Simulation summary

Within r2SCAN+rVV10, NaSbS2 [C2/c] is found to have a formation energy from the elements of -0.76 eV atom⁻¹.
OsCrBa<sub>2</sub>O<sub>6</sub> [Fm-3m, No. 225] (temperature: 300, mass of: Ba, mass: 40.0) was studied in Boltzmann equation in r2SCAN, with Ba's mass set to 40, where its mean fractional linewidth ⟨Γ/ω⟩ at T = 300 K from the phonon BTE (r2SCAN, one element assigned a different mass) equals 1.20 %, its wave-like tunneling fraction of the lattice thermal conductivity at 300 K from the Boltzmann transport equation in r2SCAN with the mass of one element altered equals 3.00 %, its four-phonon scattering fraction for heat-carrying modes at 300 K from the Boltzmann transport equation with r2SCAN and an altered atomic mass for one element equals 6.0 % and its phonon mean free path at 50% cumulative lattice thermal conductivity at 300 K (BTE, r2SCAN, one element's mass changed) equals 32.3 nm.
cubic VSrO<sub>3</sub> was studied in r2SCAN meta-GGA, where its ρ<sub>calc</sub> equals 5.47 g cm⁻³, its E<sub>compound</sub> − E<sub>competing</sub> phases equals -15 meV per atom, its cohesive energy of the solid equals 6.04 eV atom⁻¹ and its DOS(E<sub>F</sub>) equals 0.27 per eV per atom.
Within r2SCAN meta-GGA, SnBe<sub>2</sub>SiP<sub>4</sub> [P-4m2, No. 115] is found to have a calculated direct gap E<sub>g</sub>^dir of 1.19 eV.
NbMgBa<sub>2</sub>O<sub>6</sub> [Fm-3m, No. 225] was studied in r2SCAN, from the Fermi surface, where its average plasma frequency ω<sub>p</sub> equals 1.83 eV.
Ta4MoSe10 [P-3m1] was studied in r2SCAN+rVV10, where its formation energy from the elements equals -0.84 eV atom⁻¹.
Within DFT (PBEsol), MoNb<sub>2</sub>Ge<sub>2</sub> [P4/mbm, No. 127] is found to have an ω<sub>ln</sub> of 15.5 meV, a London magnetic penetration depth of the defect-free crystal of 63 nm, an intrinsic coherence length ξ<sub>0</sub> of 84 nm, a superconducting gap variation over the Fermi surface of 28 % and a λ⟨ω²⟩ of 229 meV².
NbTa<sub>3</sub>Tl<sub>2</sub>O<sub>11</sub> [C2/c, No. 15] was studied in r2SCAN meta-GGA, where its incompressibility equals 179 GPa.
Within PBEsol with the coupling to phonons, VTiC<sub>2</sub> [Pmmn, No. 59] is found to have a Sommerfeld constant γ of 6.36 mJ/(mol K²).
Measurements on InCuS2 (chalcopyrite, I-42d) find a density of 4.75 g/cm³. CuAu-ordered InCuS<sub>2</sub> was studied in r2SCAN meta-GGA, where its ρ<sub>calc</sub> equals 4.74 g cm⁻³, its E<sub>compound</sub> − E<sub>competing</sub> phases equals -42 meV per atom and its cohesive energy of the solid equals 3.69 eV atom⁻¹.
Within r2SCAN meta-GGA, Bi<sub>8</sub>Sn<sub>2</sub>CuCo<sub>9</sub>Zr<sub>10</sub> [P-4, No. 81] is found to have a calculated band gap of 0.94 eV.
Within r2SCAN+rVV10, Bi<sub>8</sub>SnSe [R-3m, No. 166] is found to have a mean imaginary relative permittivity ε″ due to interband transitions in the 800–2500 nm range of 177.0, an average 700–1350 nm optical absorption per particle volume for a small spherical nanoparticle in water of 0.4 μm² per μm³ and an average 400–700 nm optical absorption per particle volume for a small spherical nanoparticle in water of 2.5 μm² per μm³.
Within r2SCAN+rVV10, Ga<sub>3</sub>OCl<sub>5</sub> (100) [P-1, No. 2] is found to have a surface energy per unit area of 0.16 J/m².
IrRhNdLaO<sub>6</sub> [P2<sub>1</sub>, No. 4] was studied in r2SCAN meta-GGA, where its ρ<sub>calc</sub> equals 8.98 g cm⁻³ and its E<sub>compound</sub> − E<sub>competing</sub> phases equals 33 meV per atom.
AlKSb<sub>4</sub> [Pnma, No. 62] was studied in HSE06 hybrid DFT, where its calculated direct gap E<sub>g</sub>^dir equals 0.71 eV.
AuCuSiTe<sub>3</sub> [Cc, No. 9] was studied in r2SCAN meta-GGA, where its atomic volume equals 27.6 A^3/atom.